Calculated properties

alpha-Sb2Te3, Zn incorporated on the Sb sublattice | DD-RSH-CAM | shortest Zn–Te bond length, q = -1: 2.68 Å | distance of the Zn atom from the lattice site, charge -1: 0.63 Å